DFT results

Within r2SCAN ΔSCF on r2SCAN+rVV10 geometries, a surface Hf atom (bonded to 6 O, and to O of the adsorbate; 2.0 Å below the adsorbate-free surface's top heavy atom) beside intact adsorbed iPrOH on hydroxylated monoclinic HfO2(-111) slab carrying 2.3 terminal OH groups, 2.3 bridging OH groups and 2.3 H2O molecules per square nanometer of surface (adsorbed at a surface density of 0.76 × 10¹⁴ per cm²) (remark: its lab check passed, but had no case like this; its calibration, in a metal, may not carry over; less sure for a transition metal in a compound) is found to have a core-level Hf 4f7/2 binding energy (from the vacuum level of the adsorbate-free surface, calibrated to one measured line) of 21.14 eV.